{"compound": "cubic zirconium(III) nitride", "space_group": "Fm-3m, no. 225", "system": "O randomly substituted for N, 5.8 per 100 lattice sites, or 12% of the N sites, atoms at rest, averaged over directions", "method": "LDA + Kubo-Greenwood on PBEsol geometries", "remark": "not checked against measurements", "residual resistivity ρ0 [μΩ cm]": 12.6, "ρ_res/c (c = defect concentration) [μΩ cm per % of sites]": 2.2}
{"compound": "the gas-phase ion-pair formation e⁻ + CaF2 → CaF⁺ + F⁻ + e⁻", "method": "PBE0-D3(BJ)//ωB97X-D3(BJ)", "remark": "not checked against measurements", "thermochemical threshold at 0 K [eV]": 8.44}